First-principles data

At the a mean-field microkinetic model on rev-vdW-DF2 (worse than guessing on published processes) level, thermal ALD of RhAl on Al/Rh-terminated RhAl(110) from RhH(PF3)4, then AlH3(N(CH3)3) (doses: 10 Pa for 2 s then 100 Pa for 10 s, with 5 s purges) (remark: this model missed its lab check; growth from the precursor alone may be false; saturation is unsure, as dense layers rebuild the surface; the cycles deposit an excess of the co-reactant's metal, with solid C favoured; the co-reactant alone keeps depositing its own metal) shows a net Al growth per cycle at 400 °C of 1.1e+07 atoms/nm² and a net Rh growth per cycle at 400 °C of 0.029 atoms/nm². At the LAK + Boltzmann transport level, fcc Ir(100) after random deposition of 7.6 O atoms per nm² and a subsequent anneal (sample-averaged (N = 2), 118 Å² surface area per cell) (remark: the same calculation in r2SCAN missed its lab check) shows a non-specularity 1 − p of electron scattering (0 if specular) of 0.705 and a one surface's contribution to (ρ − ρ0)d in a thick film of 5.29 μΩ cm nm. At the LC-ωPBE-D3(BJ)/SMD//B3LYP-D4 with no outer waters level, the exchange reaction HF + [CrOF₄(OH)]⁻ ⇌ H₂O + [CrOF₅]⁻ in aq. solution (remark: not checked against measurements, and ωB97M-V/SMD's mean absolute error on binding constants is 8.1 log units) shows a log Keq at 25 °C of -2.3. At the ωB97M-V/SMD//B3LYP-D4 level, the aqueous cleavage of the Si-Si bond of Si(SiH3)2(OH)-SiH3 (a cluster model of silicon) by HF2⁻ with NH4⁺ (3 further explicit waters, etchant at 1 mol/L, its parts already together, associative path) (remark: this method missed its lab check) shows an overall free-energy barrier ΔG‡ (25 °C, largest climb from the reactants or any earlier minimum) of 87.5 kJ/mol and a lg(k/s⁻¹) per bond from Eyring theory at 25 °C and c(preassociated etchant) = 1 mol/L of -2.5.